Relaxed structures from a DFT study of a Ga vacancy near the interface of SiO2 on the polar faces of Al0.25Ga0.75N

They can include metastable forms and reference structures, such as a clean host or a free molecule. Learned potentials proposed many of the starting structures, and made any amorphous part.

A periodic cell (Al40Ga117H12N150O146Si66, charge -3), relaxed in HSE06:
531
Lattice="11.0371 11.4701 0 -11.9201 11.4701 0 0.8757 -0.6175 24.9292" pbc="T T T"
N 2.28 8.845 0.43
N 1.844 20.304 0.445
N -3.001 7.185 0.484
N -3.439 18.651 0.494
N -6.872 11.057 0.592
N 4.603 11.061 0.578
N -2.093 4.158 0.669
N 3.281 5.713 0.701
N 0.144 6.443 0.68
N -6.068 7.927 0.687
N 5.41 7.929 0.677
N -2.537 15.626 0.677
N -5.697 16.362 0.742
N 5.785 16.359 0.74
N 2.838 17.178 0.717
N -0.296 17.91 0.704
N 1.018 3.39 0.842
N -0.736 9.566 0.825
N -3.712 10.32 0.83
N 7.762 10.318 0.836
N 0.574 14.856 0.846
N -1.181 21.031 0.84
N -1.125 1.136 0.928
N -10.06 11.877 0.867
N 1.414 11.875 0.854
N -1.568 12.605 0.913
N -4.717 13.373 0.866
N 6.762 13.372 0.863
N -7.806 14.163 0.955
N 3.67 14.16 0.955
Ga -1.193 7.719 1.237
Ga -7.397 9.292 1.22
Ga 4.07 9.299 1.222
Ga -1.642 19.178 1.236
Ga -0.341 4.704 1.332
Ga -3.464 5.412 1.251
Ga 1.9 7.035 1.263
Ga -4.268 8.513 1.314
Ga 7.195 8.511 1.311
Al 1.033 10.061 1.316
Ga -8.193 12.316 1.317
Ga 3.272 12.309 1.33
Ga -0.783 16.157 1.342
Ga -3.909 16.875 1.254
Ga 1.465 18.492 1.269
Al 0.594 21.528 1.284
Ga 2.769 3.979 1.425
Al 4.997 6.175 1.375
Al -2.003 10.851 1.433
Al 9.465 10.854 1.428
Ga -5.138 11.552 1.357
Ga 6.325 11.553 1.354
Ga -2.926 13.858 1.407
Ga 8.546 13.868 1.402
Ga 2.325 15.431 1.437
Al 4.563 17.636 1.377
Al 0.574 1.656 1.458
Al 0.132 13.113 1.467
Ga -6.03 14.639 1.503
Ga 5.442 14.635 1.503
N -3.469 5.446 3.226
N 1.943 7 3.215
N -1.227 7.711 3.183
N -4.342 8.485 3.248
N 7.137 8.483 3.247
N -7.394 9.222 3.213
N 4.092 9.229 3.186
N 1.083 9.973 3.196
N -3.913 16.921 3.233
N 1.51 18.478 3.248
N -1.667 19.188 3.205
N 0.64 21.448 3.196
N 0.605 1.642 3.316
N -0.335 4.685 3.267
N 4.98 6.219 3.269
N -2.064 10.806 3.282
N 9.421 10.793 3.296
N -5.172 11.559 3.294
N 6.311 11.558 3.292
N -8.218 12.323 3.281
N 3.262 12.316 3.272
N 0.152 13.112 3.308
N -2.978 13.883 3.339
N 8.507 13.877 3.337
N -0.777 16.16 3.277
N 4.542 17.684 3.27
N 2.784 3.998 3.35
N -6.039 14.679 3.409
N 5.441 14.673 3.405
N 2.341 15.462 3.36
Ga -1.165 20.969 3.848
Ga 1.006 3.446 3.936
Ga -2.11 4.215 3.914
Al 3.227 5.763 3.913
Ga 0.145 6.492 3.862
Ga -2.973 7.226 3.891
Al -6.071 7.982 3.86
Al 5.385 7.995 3.868
Al 2.359 8.753 3.932
Ga -0.705 9.508 3.922
Ga -3.825 10.276 3.918
Ga 7.628 10.273 3.904
Ga -6.925 11.018 3.911
Ga 4.536 11.012 3.914
Ga -9.993 11.797 3.868
Ga -1.618 12.589 3.92
Ga 9.854 12.597 3.91
Ga -7.825 14.13 3.942
Ga -2.554 15.678 3.921
Al 5.857 16.439 3.917
Al -5.631 16.451 3.919
Al 2.8 17.207 3.909
Ga -0.299 17.943 3.869
Ga -3.436 18.691 3.885
Al 1.922 20.221 3.874
Ga 1.475 11.766 3.961
Ga -4.734 13.344 3.964
Ga 6.739 13.342 3.961
Ga 3.648 14.101 3.96
Ga 0.562 14.886 3.954
N 2.546 8.573 5.728
N 3.213 5.7 5.807
N 0.163 6.431 5.822
N -3.015 7.205 5.828
N -6.097 8.017 5.764
N 5.444 8.016 5.767
N -0.912 9.461 5.758
N -10.015 11.805 5.814
N 1.5 11.963 5.803
N -1.651 12.598 5.842
N 9.846 12.583 5.84
N -5.624 16.442 5.809
N 5.855 16.435 5.806
N 2.766 17.223 5.806
N -0.282 17.932 5.837
N -3.413 18.711 5.831
N 1.933 20.203 5.798
N -1.177 20.984 5.793
N 0.967 3.437 5.863
N -2.064 4.206 5.856
N -3.935 10.319 5.856
N 7.601 10.31 5.854
N -6.927 11.004 5.872
N 4.584 11.004 5.865
N -4.769 13.315 5.895
N 6.728 13.308 5.891
N -7.834 14.103 5.878
N 3.675 14.137 5.888
N 0.511 14.955 5.871
N -2.515 15.693 5.862
Ga 0.578 1.627 6.439
Ga 2.755 3.948 6.447
Al -0.321 4.705 6.432
Al 1.917 7.007 6.378
Ga -1.198 7.759 6.402
Al -7.359 9.245 6.428
Al 4.092 9.23 6.4
Ga -2.061 10.764 6.392
Ga 9.394 10.787 6.416
Ga 3.195 12.287 6.45
Ga 0.157 13.069 6.427
Ga -2.967 13.865 6.442
Ga 8.509 13.87 6.438
Ga 2.308 15.406 6.439
Al -0.772 16.173 6.441
Al 1.462 18.44 6.407
Ga -1.645 19.208 6.431
Ga 0.584 21.493 6.423
Ga -3.432 5.455 6.501
Ga 4.968 6.259 6.479
Ga -4.317 8.506 6.463
Ga 7.158 8.504 6.48
Al -5.197 11.56 6.463
Al 6.285 11.553 6.46
Ga -8.251 12.307 6.462
Ga -6.056 14.662 6.479
Ga 5.428 14.656 6.481
Ga -3.876 16.934 6.504
Ga 4.546 17.708 6.487
N -0.328 4.662 8.318
N 1.899 6.942 8.303
N -7.334 9.22 8.342
N 4.163 9.223 8.331
N -2.122 10.794 8.336
N 9.393 10.777 8.35
N -0.781 16.15 8.327
N 1.459 18.426 8.314
N 0.604 1.583 8.379
N 2.783 3.908 8.387
N -1.261 7.724 8.355
N -4.382 8.476 8.436
N 7.113 8.479 8.444
N -5.216 11.584 8.358
N 6.288 11.578 8.354
N -8.287 12.35 8.426
N 3.21 12.362 8.425
N 0.142 13.084 8.38
N -2.99 13.867 8.363
N 8.503 13.857 8.357
N -6.094 14.7 8.436
N 5.398 14.696 8.44
N 2.34 15.387 8.385
N -1.684 19.231 8.374
N 0.581 21.551 8.393
N -3.482 5.427 8.454
N 5.028 6.241 8.484
N -3.923 16.913 8.458
N 4.59 17.707 8.486
Ga 2.354 8.757 8.824
N 1.009 10.087 8.848
Ga 0.091 6.472 8.905
Ga -0.807 9.515 8.919
Al 1.454 11.869 8.933
Ga -1.651 12.573 8.935
Ga 9.826 12.577 8.939
Al -7.833 14.149 8.934
Al 3.649 14.142 8.928
Ga -0.36 17.935 8.914
Ga 1.913 20.222 8.879
Ga 1 3.399 9.004
Ga -2.094 4.168 8.998
Ga 3.239 5.689 9.014
Ga -3.872 10.284 8.96
Ga 7.61 10.283 8.973
Ga -6.949 11.023 8.996
Ga 4.523 11.021 8.979
Al -10.021 11.841 8.964
Ga -4.75 13.378 9.005
Ga 6.733 13.372 9.003
Ga 0.551 14.866 9.009
Ga -2.543 15.637 9.008
Ga 2.81 17.144 9.018
Ga -1.214 20.998 9.002
Ga -3.002 7.225 9.075
Al -6.08 7.997 9.128
Al 5.39 8.008 9.126
Al -5.637 16.424 9.127
Al 5.852 16.413 9.132
Ga -3.446 18.703 9.086
N 0.13 6.49 10.834
N 9.825 12.59 10.844
N -7.859 14.166 10.787
N 3.624 14.18 10.784
N -0.32 17.972 10.835
N 1.871 20.17 10.827
N 0.968 3.312 10.947
N -2.071 4.106 10.914
N 2.37 8.671 10.869
Ga 1.014 10.044 10.916
N -3.865 10.298 10.883
N 7.645 10.294 10.889
N -10.009 11.842 10.913
N 1.468 11.925 10.927
N -1.667 12.593 10.85
N -4.702 13.375 10.95
N 6.794 13.376 10.949
N -2.52 15.579 10.927
N 3.176 5.709 11.014
N -2.997 7.22 11.02
N -0.835 9.53 10.963
N -6.999 10.997 10.993
N 4.497 11.01 10.974
N 0.517 14.807 10.96
N 2.734 17.197 11.013
N -3.414 18.702 11.027
N -1.187 21.038 10.993
N -6.167 8.068 11.114
N 5.343 8.066 11.108
N -5.632 16.396 11.096
N 5.848 16.395 11.098
Al 1.4 18.423 11.149
Al 1.852 6.966 11.165
Ga -8.208 12.413 11.331
Ga 3.252 12.407 11.317
Ga 0.615 21.505 11.341
Al 0.508 1.559 11.499
Ga -0.302 4.687 11.483
Ga -2.109 10.827 11.453
Ga 9.373 10.842 11.492
Ga -5.18 11.584 11.51
Ga 6.292 11.585 11.499
Al 0.065 13.031 11.522
Al -2.939 13.834 11.531
Al 8.55 13.842 11.524
Ga -0.752 16.155 11.501
Ga 2.718 3.886 11.643
Ga -4.288 8.54 11.647
Ga -6.116 14.549 11.591
Ga 5.362 14.543 11.582
Ga 2.278 15.347 11.64
Ga -3.338 5.405 11.666
Ga -1.195 7.75 11.694
Ga 7.189 8.539 11.654
Al -7.562 9.298 11.674
Al 3.933 9.31 11.691
Ga -3.787 16.876 11.669
Ga -1.632 19.204 11.704
Ga 4.947 6.23 11.78
Ga 4.513 17.686 11.784
O 0.253 1.003 13.129
O -6.714 13.573 13.095
O 4.783 13.575 13.086
H 2.772 3.724 13.166
O -0.085 5.105 13.233
H -0.989 7.798 13.215
O -8.602 9.504 13.168
O -0.25 12.539 13.157
O -2.686 13.628 13.236
O 8.869 13.623 13.219
H 2.337 15.256 13.168
O -0.541 16.675 13.228
H -1.389 19.363 13.215
O 3.139 9.554 13.256
O -5.033 11.348 13.276
O 6.479 11.352 13.265
O -2.769 5.25 13.386
O -3.93 8.914 13.411
O 7.577 8.917 13.418
O -3.217 16.771 13.39
O 4.986 6.139 13.62
O 9.112 11.062 13.624
O 4.539 17.61 13.624
O -2.419 11.076 13.712
Si -1.663 12.595 13.922
Si 9.873 12.575 13.897
Si -3.972 10.402 14.002
Si 7.544 10.413 13.983
Si -1.37 5.217 14.178
Si -1.821 16.751 14.185
Si -6.607 13.78 14.693
Si 4.867 13.757 14.683
Si 3.219 9.199 14.826
Si -8.385 9.259 14.777
O 6.021 14.901 14.919
O -5.505 14.979 14.888
Si 4.226 6.294 15.028
O 3.311 7.612 15.006
Si 3.805 17.804 15.041
O 2.985 19.188 15.017
O -7.123 10.196 15.055
O -1.252 3.987 15.228
O 3.12 5.115 15.221
O -1.33 6.52 15.181
O -8.11 14.081 15.23
O 3.381 14.159 15.198
O -1.677 15.515 15.216
O -1.806 18.056 15.189
O 4.589 9.892 15.275
O 2.652 16.672 15.252
O -0.823 1.442 15.442
O -4.506 10.444 15.542
O 7.116 10.548 15.542
O -1.299 12.965 15.46
O 5.256 12.461 15.557
O -6.106 12.551 15.609
O 1.23 3.171 15.677
O 0.791 14.688 15.677
Si 2.764 3.674 15.839
O -9.637 9.557 15.786
O 1.975 9.595 15.826
Si 2.326 15.196 15.829
Si -6.007 10.974 15.903
Si -0.342 2.916 15.983
O -3.608 5.521 16.009
Si 5.579 10.938 15.957
Si -0.785 14.43 15.977
O -4.082 17.038 15.996
Si -4.704 15.526 16.176
Si 6.798 15.483 16.203
Si -2.43 6.637 16.336
Si -2.909 18.145 16.346
O -6.25 6.42 16.369
O 5.197 6.415 16.366
O -2.755 8.232 16.564
O 8.662 8.259 16.606
O -0.496 9.669 16.672
O -1.018 21.176 16.726
O -3.657 14.448 16.765
O 7.823 14.397 16.822
Si 1.05 9.423 17.149
Si 0.533 20.889 17.157
O 5.658 15.647 17.349
O -5.829 15.656 17.342
O 3.013 3.787 17.414
Si -1.936 9.382 17.379
Si 9.466 9.402 17.443
O -6.409 10.63 17.422
O 2.602 15.265 17.403
O 5.298 10.711 17.517
O -0.726 3.005 17.569
O -1.179 14.528 17.561
O -2.836 10.709 17.674
Si 5.702 5.699 17.75
O -1.883 6.18 17.791
O 8.564 10.713 17.791
Si 5.281 17.164 17.753
O -2.353 17.663 17.791
O 1.143 7.975 17.933
O 0.641 19.439 17.929
Si -2.255 2.925 18.136
Si -2.718 14.418 18.093
O -9.985 10.559 18.212
O 1.5 10.574 18.224
O -4.439 6.248 18.575
O 7.016 6.257 18.578
Si 3.186 4.621 18.762
O 4.463 5.621 18.772
Si 2.756 16.099 18.752
O 4.036 17.098 18.77
O -1.523 8.91 18.877
O -2.89 13.041 18.896
O 1.465 17.051 18.941
O -2.014 20.369 18.922
O 1.902 5.578 18.974
Si -2.915 5.76 18.967
Si -6.437 11.052 18.972
Si -3.358 11.509 19.008
O 8.634 13.045 18.989
Si -3.381 17.233 18.968
O -2.728 4.15 19.101
Si 5.094 11.101 19.055
Si 8.115 11.532 19.142
O -3.2 15.621 19.085
O -7.359 12.379 19.156
O 4.117 12.396 19.162
Si 1.467 7.104 19.285
O -4.926 11.473 19.288
Si 0.998 18.561 19.271
O 6.562 11.564 19.503
Si -10.163 11.112 19.735
Si 1.318 11.12 19.746
O 3.432 3.447 19.83
O -6.932 9.746 19.822
O 4.56 9.77 19.841
O 2.981 14.931 19.83
O 2.149 1.196 19.932
O 2.708 7.85 20
O 1.71 12.673 19.953
O 2.23 19.322 19.984
Si -8.293 13.34 20.088
Si 3.185 13.355 20.097
Si -1.43 9.839 20.208
O -0.206 10.877 20.183
O 11.275 10.86 20.175
O -2.454 6.486 20.324
O 0.205 6.908 20.309
Si 10.052 9.823 20.251
O -2.728 10.775 20.307
O -2.912 17.948 20.331
O -0.252 18.332 20.301
O 8.771 10.77 20.413
Si -8.14 9.127 20.719
Si 3.354 9.139 20.733
O -9.247 10.301 20.783
O 2.231 10.297 20.787
Si -1.188 7.133 21.097
Si -1.633 18.576 21.101
O -1.324 8.724 21.348
O -1.721 20.169 21.375
O -7.577 13.373 21.526
O 3.916 13.397 21.527
O -6.145 11.217 22.115
O 5.318 11.22 22.126
O -7.827 8.66 22.245
O 3.667 8.674 22.26
O -1.328 6.482 22.606
Si -6.68 12.632 22.62
Si 4.796 12.641 22.626
O -1.771 17.927 22.61
O 5.354 4.196 23.214
O 1.573 7.315 23.22
O -5.335 8.634 23.168
O 6.175 8.633 23.154
O 4.916 15.675 23.224
O 1.13 18.773 23.239
O 0.002 4.276 23.271
O 2.761 4.715 23.319
O -0.438 15.739 23.286
O 2.319 16.179 23.335
O -1.272 1.925 23.363
O -2.703 4.1 23.363
O -4.069 6.267 23.391
O -5.488 13.413 23.388
O -1.722 13.393 23.364
O 5.997 13.416 23.386
O -3.145 15.57 23.373
O -4.504 17.733 23.393
O 1.539 0.864 23.5
O 4.695 6.607 23.528
O -2.747 8.343 23.539
O 8.755 8.335 23.548
Ga -5.467 10.368 23.547
Ga 6.004 10.364 23.549
O 1.095 12.35 23.489
O 4.24 18.081 23.545
Si 2.695 8.396 23.555
O 2.002 9.879 23.631
O -1.159 10.363 23.607
O 10.323 10.36 23.633
O -3.729 10.91 23.568
O 7.749 10.903 23.566
Si 2.264 19.846 23.555
Ga 1.194 5.577 23.673
Si -2.515 6.764 23.683
O -9.465 9.86 23.663
O -7.806 12.129 23.747
O 3.661 12.153 23.743
Ga -4.906 15.195 23.733
Ga 6.577 15.192 23.734
Ga 0.752 17.034 23.689
Si -2.953 18.223 23.688
Si -1.273 3.468 23.786
Si 4.208 5.08 23.836
Si -5.324 7.233 23.845
Si 6.159 7.235 23.838
Si -1.718 14.931 23.795
Ga -0.208 0.601 23.886
Ga -0.647 12.069 23.879
Si 3.765 16.547 23.85
Si -2.622 9.863 23.999
Si 8.852 9.858 24.003
Si -9.213 11.409 24.043
Si 2.259 11.418 24.037
H 1.922 2.754 24.749
H 0.098 9.047 24.736
H -3.882 12.724 24.773
H 7.593 12.724 24.77
H 1.48 14.216 24.753
H -0.358 20.512 24.75
H -6.835 13.585 24.874
H 4.63 13.58 24.873
